{"compound": "tetragonal Hf3Ni2Zn", "space_group": "P4/mmm", "method": "r2SCAN", "density of states at the Fermi energy [per eV per atom]": 0.86}
{"compound": "orthorhombic EuYbInS4", "space_group": "Pnma", "method": "r²SCAN+rVV10", "density of states at the Fermi energy [per eV per atom]": 1.19}
{"compound": "tetragonal Ti5MoSn2", "space_group": "I4/mmm", "method": "r2SCAN", "density of states at the Fermi energy [per eV per atom]": 0.79}
{"compound": "rhombohedral BaCuGe2", "space_group": "R-3m", "method": "r2SCAN", "density of states at the Fermi energy [per eV per atom]": 0.30}
{"compound": "cubic HfNiRuAl", "space_group": "F-43m", "method": "r2SCAN", "density of states at the Fermi energy [per eV per atom]": 0.57}
{"compound": "orthorhombic La5FeZn2", "space_group": "Pbam", "method": "r2SCAN", "density of states at the Fermi energy [per eV per atom]": 0.79}
{"compound": "orthorhombic Sr2Pd3Bi5", "space_group": "Cmc2_1", "method": "r²SCAN+rVV10", "density of states at the Fermi energy [per eV per atom]": 0.35}
{"compound": "tetragonal Pt12AgGa3", "space_group": "P4/mmm", "method": "r2SCAN", "density of states at the Fermi energy [per eV per atom]": 0.90}
{"compound": "Ca3Rh2P3", "space_group": "Cmcm", "method": "r2SCAN", "density of states at the Fermi energy [per eV per atom]": 0.35}
{"compound": "MgCoRhAl", "space_group": "F-43m", "method": "r2SCAN", "density of states at the Fermi energy [per eV per atom]": 0.27}
{"compound": "Zr3Ru2", "space_group": "P4/mmm", "method": "r2SCAN", "density of states at the Fermi energy [per eV per atom]": 0.38}
{"compound": "monoclinic Cr2CoIr8", "space_group": "C2/m", "method": "r2SCAN", "density of states at the Fermi energy [per eV per atom]": 0.72}
{"compound": "EuThGe2O7", "space_group": "C2", "method": "r2SCAN", "density of states at the Fermi energy [per eV per atom]": 0.13}
{"compound": "tetragonal Ag2Zn", "space_group": "I4/mmm", "method": "r2SCAN", "density of states at the Fermi energy [per eV per atom]": 0.25}
{"compound": "orthorhombic BaAuGa2", "space_group": "Cmcm", "method": "r2SCAN", "density of states at the Fermi energy [per eV per atom]": 0.40}
{"compound": "Mg5Rh4Zn", "space_group": "P4/mmm", "method": "r2SCAN", "density of states at the Fermi energy [per eV per atom]": 0.39}
{"compound": "monoclinic ordered K1.5Na0.5RhO3", "space_group": "C2/m", "method": "r2SCAN", "density of states at the Fermi energy [per eV per atom]": 0.056}
{"compound": "Hf2CN", "space_group": "R-3m", "method": "r2SCAN", "density of states at the Fermi energy [per eV per atom]": 0.22}
{"compound": "rhombohedral Na2TlIn6", "space_group": "R-3m", "method": "r2SCAN", "density of states at the Fermi energy [per eV per atom]": 0.38}
{"compound": "cubic ScMgNiZn", "space_group": "F-43m", "method": "r2SCAN", "density of states at the Fermi energy [per eV per atom]": 0.58}
{"compound": "Ba3Sr4Ca2", "space_group": "C2/m", "method": "r2SCAN", "density of states at the Fermi energy [per eV per atom]": 0.85}
{"compound": "Sc3RhGa3Ge2", "space_group": "P-62m", "method": "r2SCAN", "density of states at the Fermi energy [per eV per atom]": 0.26}
{"compound": "tetragonal Ag4Si", "space_group": "P-42_1c", "method": "r2SCAN", "density of states at the Fermi energy [per eV per atom]": 0.082}
{"compound": "hexagonal La3IrPt2Ga3", "space_group": "P-62m", "method": "r2SCAN", "density of states at the Fermi energy [per eV per atom]": 0.51}
{"compound": "tetragonal YIr2Al9", "space_group": "I4_1/amd", "method": "r2SCAN", "density of states at the Fermi energy [per eV per atom]": 0.35}
{"compound": "Fe5Rh6Cu", "space_group": "Cmmm", "method": "r2SCAN", "density of states at the Fermi energy [per eV per atom]": 0.18}
{"compound": "monoclinic Ba2Pd6PtP", "space_group": "C2/m", "method": "r2SCAN", "density of states at the Fermi energy [per eV per atom]": 0.41}
{"compound": "orthorhombic Ni2InP", "space_group": "Pmmn", "method": "r2SCAN", "density of states at the Fermi energy [per eV per atom]": 0.39}
{"compound": "tetragonal YScIn", "space_group": "I4mm", "method": "r2SCAN", "density of states at the Fermi energy [per eV per atom]": 0.51}
{"compound": "Ba2CuAg3Sb4", "space_group": "P-4m2", "method": "r²SCAN+rVV10", "density of states at the Fermi energy [per eV per atom]": 0.32}
{"compound": "monoclinic La6SiSe2S3", "space_group": "C2/m", "method": "r²SCAN+rVV10", "density of states at the Fermi energy [per eV per atom]": 0.39}
{"compound": "monoclinic Ca3CuAg3", "space_group": "C2/m", "method": "r2SCAN", "density of states at the Fermi energy [per eV per atom]": 0.48}